Computed values

Formula  Symmetry  Theory  Result
C10H10Br2Cu2N2  P-1  r2SCAN+rVV10  Bader volume averaged over N sites 12.3 Å^3; Bader volume averaged over H sites 6.0 Å^3; Bader volume averaged over Cu sites 14.0 Å^3; Bader volume averaged over C sites 9.5 Å^3; Bader volume averaged over Br sites 33.9 Å^3
Cu2Te2Se5  C2/m  r2SCAN+rVV10  Bader volume averaged over Cu sites 14.7 Å^3; Bader volume averaged over Te sites 27.2 Å^3; Bader volume averaged over Se sites 28.7 Å^3
TiTa2Sb  P42/mmc  DFT-r2SCAN  Bader volume averaged over Ti sites 12.3 Å^3; Bader volume averaged over Ta sites 18.1 Å^3; Bader volume averaged over Sb sites 23.9 Å^3
Ga3IrY  P21/m  DFT-r2SCAN  Bader volume averaged over Y sites 16.3 Å^3; Bader volume averaged over Ir sites 22.8 Å^3; Bader volume averaged over Ga sites 17.5 Å^3
Be2ReTa2  P4/mbm  DFT-r2SCAN  Bader volume averaged over Ta sites 14.6 Å^3; Bader volume averaged over Re sites 25.0 Å^3; Bader volume averaged over Be sites 4.0 Å^3
Cr2MnV3  P4/mmm  DFT-r2SCAN  Bader volume averaged over V sites 11.4 Å^3; Bader volume averaged over Cr sites 13.9 Å^3; Bader volume averaged over Mn sites 14.6 Å^3
MoS6W2  P3m1  r2SCAN+rVV10  Bader volume averaged over W sites 12.7 Å^3; Bader volume averaged over Mo sites 12.3 Å^3; Bader volume averaged over S sites 21.7 Å^3
MnO6SnTi  P42nm  r2SCAN+U  Bader volume averaged over Mn sites 6.7 Å^3; Bader volume averaged over Ti sites 6.8 Å^3; Bader volume averaged over Sn sites 9.7 Å^3; Bader volume averaged over O sites 12.0 Å^3
AuBaNiSn2  P4/nmm  DFT-r2SCAN  Bader volume averaged over Ba sites 25.5 Å^3; Bader volume averaged over Ni sites 18.4 Å^3; Bader volume averaged over Au sites 25.7 Å^3; Bader volume averaged over Sn sites 24.9 Å^3
Ag4BaLa3  P4/mmm  DFT-r2SCAN  Bader volume averaged over Ba sites 27.7 Å^3; Bader volume averaged over La sites 25.6 Å^3; Bader volume averaged over Ag sites 31.9 Å^3
Ag2F8Fe  P-3m1  r2SCAN+U  Bader volume averaged over Ag sites 16.8 Å^3; Bader volume averaged over Fe sites 6.5 Å^3; Bader volume averaged over F sites 13.7 Å^3
As4La2Pt3Rh  P-4m2  DFT-r2SCAN  Bader volume averaged over La sites 21.1 Å^3; Bader volume averaged over Rh sites 18.8 Å^3; Bader volume averaged over Pt sites 21.4 Å^3; Bader volume averaged over As sites 17.5 Å^3
Ca4Bi3  I-43d  r2SCAN+rVV10  Bader volume averaged over Ca sites 15.8 Å^3; Bader volume averaged over Bi sites 52.5 Å^3
(O2)Pd2(HF)2(HF2)F8  P-1  r2SCAN+rVV10  Bader volume averaged over Pd sites 10.4 Å^3; Bader volume averaged over O sites 10.8 Å^3; Bader volume averaged over H sites 0.8 Å^3; Bader volume averaged over F sites 14.3 Å^3
C5H5Br2N  Pca21  r2SCAN+rVV10  Bader volume averaged over C sites 10.4 Å^3; Bader volume averaged over H sites 5.3 Å^3; Bader volume averaged over N sites 12.7 Å^3; Bader volume averaged over Br sites 38.3 Å^3
B2Co5Ti2Zn  P4/mbm  DFT-r2SCAN  Bader volume averaged over Ti sites 9.1 Å^3; Bader volume averaged over Co sites 11.8 Å^3; Bader volume averaged over Zn sites 11.6 Å^3; Bader volume averaged over B sites 7.8 Å^3